hybrid DFT (HSE06) gives FrI2K in R-3m a calculated smallest valence-to-conduction band gap at the same k-point of 4.556 eV.
DFT (PBEsol) predicts that Ca3Zn4 in Immm has an average volume per atom of 23.4 Å³ per atom.
DFT (PBEsol) predicts that ScSe2Y in R3m has an average DOS within approximately ±0.4 eV of the Fermi level of 0.452 states/eV per atom.
DFT (PBEsol) gives the (11-20) surface of BaSrPBr in R3m (4.5 Å film) a VBM depth below vacuum of 3.25 eV.
r²SCAN+SOC gives AuIn2Sc3 (101) in P4/mmm (thickness t = 12.7 Å) (remark: doubtful: it includes the strain energy of another functional's geometry) an E_surf of 1.32 J m-2.
In the lab, undoped GaN (zincblende, F-43m) shows a band gap of 3.3 eV (0 K). DFT (r2SCAN) gives Au substituting for Ga in zinc-blende GaN in F-43m (1 in 16) a calculated max. energy gap near E_F of 0.940 eV and a calculated electronic gap between occupied and empty levels of 0.000 eV.
DFT (PBEsol) gives a neutral palladium-on-tin antisite (PdSn) in AuPd8Sn2 in Immm (33-atom supercell) an average DOS within approximately ±0.4 eV of the Fermi level of 0.669 states/eV per atom.
r²SCAN-L gives Nb3Si2 in P4/mbm (remark: doubtful: it includes the strain energy of another functional's geometry) a formation energy from the elements of -0.62 eV per atom.
Experimentally, undoped O2Si (phase not stated) has a band gap of 9.0 eV (300 K). hybrid DFT (HSE06) predicts that magnesium substituting for silicon (MgSi) in O2Si in I-42d (1/16 substitution) has a calculated max. energy gap near E_F of 5.440 eV, a calculated electronic gap between occupied and empty levels of 1.317 eV, a total magnetization of the cell of 2 μ_B and a maximum spin magnetic moment on a single atom of 0.394 μ_B.
HISS gives a sheet of MoVS4 an average DOS within approximately ±0.4 eV of the Fermi level of 0.241 states/eV per atom.
DFT (PBEsol) predicts that ZnSnSbBi in R3m has a B_0 of 42 GPa.
hybrid DFT (HSE06) gives a neutral vacant tellurium site (VTe) (5-fold site) in Ca6LaTe8 in I4/mmm (30-atom supercell, elemental reference states) (remark: doubtful: it includes the strain energy of another functional's geometry) a ΔE_f of 0.44 eV.
DFT (r2SCAN) predicts that HfVO4 in P21/c has a formation energy from the elements of -3.12 eV per atom.
SevenNet-l3i5 (machine-learned potential) gives C3Hf4N3Y2 in P2/m an average volume per atom of 13.2 Å³ per atom.
HSE12s gives the (10-10) surface of PdNi5 in P-62m (3.8 Å film) (remark: doubtful) an electron work function of 4.19 eV.
DFT (PBEsol) gives the (010) surface of InSeO3F in P-1 (12.4 Å film) an E_surf of 0.43 J m-2.
DFT (r2SCAN) predicts that BaFeTeO6 in P312 (remark: doubtful: the run may have ended in a false, metastable or unconverged electronic or spin state) has a calculated max. energy gap near E_F of 1.242 eV and a calculated electronic gap between occupied and empty levels of 0.000 eV.
hybrid DFT (HSE06) gives Be2ZnCdSTe3 in C2 a formation energy from the elements of -0.55 eV per atom.
SG4 gives AgBiCl6Rb2 (100) in I4/m (thickness t = 14.6 Å) a VBM depth below vacuum of 5.74 eV.
MACE-MPA-0 (machine-learned potential) predicts that CrNi2 in I4/mmm has a formation energy from the elements of 0.01 eV per atom.
hybrid DFT (HSE06) gives Ag2Cl3Na (100) in I4/mmm (thickness t = 7.8 Å) a CBM depth below vacuum of 3.22 eV.
Experiment gives Al2O3 (phase not stated) a mean surface energy of 0.905 J/m² (polycrystal). rigid-ion Morse (force field) gives the (100) surface of theta-Al2O3 in C2/m (17.2 Å film) an E_surf of 1.73 J m-2.
EAM (force field) predicts that Mo8Ta2W (001) in C2/m (thickness t = 20.5 Å) has an E_surf of 2.64 J m-2.
PET-MAD-S 1.6 (machine-learned potential) gives CaLi4Sb2 in R-3m a formation energy from the elements of -0.89 eV per atom.
r²SCAN+D3(BJ) gives a 2D sheet of AsCuSe2 in Pnma (layer count 1) a CBM depth below vacuum of 4.49 eV.
DFT (r2SCAN) predicts that a (001) film of Ti3Zn2O (about 8 Å thick (on the ordered crystal's own axes), with Hf for the outermost Ti) (remark: doubtful) has an electron work function of 3.61 eV.
DFT (r2SCAN) gives MnNbRuTi in P4mm a lattice parameter a of 3.062 Å and a lattice constant c of 6.127 Å.
LAK predicts that a neutral vacant hafnium site (VHf) (next to 3 P) in AsBi2Hf4P in P-3m1 (32-atom supercell) has an average DOS within approximately ±0.4 eV of the Fermi level of 0.414 states/eV per atom.
PET-OMAD-S (machine-learned potential) gives Sc5PSe4 in I4/m (remark: without LO-TO splitting) a highest optical phonon frequency at Γ of 373 cm⁻¹.
optB86b-vdW predicts that Ir2LaScTi (100) in I-4m2 (thickness t = 4.3 Å) (remark: doubtful: it includes the strain energy of another functional's geometry) has an E_surf of 1.50 J m-2.
hybrid DFT (HSE06) predicts that Au3In4Sb2 (010) in Immm (thickness t = 4.7 Å) (remark: doubtful) has an average DOS within approximately ±0.2 eV of the Fermi level of 0.262 states/eV per atom.
In the lab, AlSb (F-43m) shows a band gap of 1.6 eV (300 K). B3LYP predicts that AlSb in F-43m has a calculated max. energy gap near E_F of 2.425 eV and a calculated electronic gap between occupied and empty levels of 2.425 eV.